Calculated properties

Task: estimate the PBEsol result for ScIrCu₆ [Fm3̄m, #225].
Answer: electronic density of states near the Fermi level (within about 0.2 eV) 0.488 states/eV per atom, Voigt–Reuss–Hill shear modulus 44.55 GPa, E_VRH 122.9 GPa, elastic stiffness c11 188.0 GPa, elastic stiffness c12 160.5 GPa and elastic stiffness c44 92.50 GPa

Task: estimate the vdW-DF-cx result for Ag₄CaSb₂ [R3̄m, #166].
Answer: electronic density of states near the Fermi level (within about 0.2 eV) 0.162 states/eV per atom

Q: What does r2SCAN give for Ru₂PtNi [Pmm2, #25]?
A: The electronic density of states near the Fermi level (within about 0.2 eV) is 0.996 states/eV per atom, the average Fermi velocity is 3.787 10⁵ m/s, the direction-averaged ω_p is 6.116 eV and the direction-averaged resistivity scaling figure of merit (ρ_0λ) is 6.280 10⁻¹⁶ Ω m².

Task: estimate the LDA result for Zr2CN [Pmmn] (on the lattice of Nb2CN).
Answer: electronic density of states near the Fermi level (within about 0.2 eV) 0.193 states/eV per atom

Task: estimate the PBEsol result for ZrSe [P4/nmm].
Answer: electronic density of states near the Fermi level (within about 0.2 eV) 0.644 states/eV per atom

Q: What does r2SCAN give for Sr₂Rh [Fm3̄m, #225]?
A: The electronic density of states near the Fermi level (within about 0.2 eV) is 0.949 states/eV per atom, the average Fermi velocity is 3.342 10⁵ m/s, the Voigt–Reuss–Hill shear modulus is 12.62 GPa, the E_VRH is 33.67 GPa, the elastic stiffness c11 is 81.20 GPa and the elastic stiffness c12 is 10.08 GPa.

Task: estimate the r²SCAN-L result for TiMoCN [P3̄m1, #164].
Answer: electronic density of states near the Fermi level (within about 0.2 eV) 0.595 states/eV per atom

Task: estimate the rVV10+SOC result for VSe₂ (vanadium(IV) selenide) [R3̄m, #166].
Answer: electronic density of states near the Fermi level (within about 0.2 eV) 0.537 states/eV per atom, maximum local spin moment 0.809 Bohr magnetons and maximum magnitude of the site-projected orbital moment 0.014 Bohr magnetons

Task: estimate the MS1 result for MgPtCu₄ [F4̄3m, #216].
Answer: electronic density of states near the Fermi level (within about 0.2 eV) 0.362 states/eV per atom

Q: What does r2SCAN give for HfZrIn [P4/nmm, #129] (-3.6% biaxial strain in (110), no Poisson relaxation)?
A: The electronic density of states near the Fermi level (within about 0.2 eV) is 0.776 states/eV per atom, the energy difference ΔE with respect to the unstrained lattice is 52.56 meV atom⁻¹ and the half-trace of the in-plane stress tensor (compression negative) is -11.12 GPa.

Task: estimate the PBEsol result for La₂ZnGa [P4/mmm, #123].
Answer: electronic density of states near the Fermi level (within about 0.2 eV) 1.021 states/eV per atom, average Fermi velocity 3.113 10⁵ m/s, Voigt–Reuss–Hill shear modulus 24.67 GPa, E_VRH 64.24 GPa, elastic stiffness c11 73.39 GPa and elastic stiffness c12 41.53 GPa

Task: estimate the r²SCAN+rVV10 result for PbZn₂SeTe₂ [P3m1, #156].
Answer: electronic density of states near the Fermi level (within about 0.2 eV) 0.116 states/eV per atom